r2SCAN+rVV10 predicts that the 16-formula-unit anatase TiO2 cell containing 1 Lu_Ti and 1 F_O (lowest arrangement found, stress-free, space group Pm) (remark: not checked against measurements) has an effective number of neighbours coordinating lutetium of 5.9, a largest lutetium shift from the ideal position of 0.00 Å, a largest oxygen shift from the ideal position of 0.30 Å and a largest fluorine shift from the ideal position of 0.46 Å.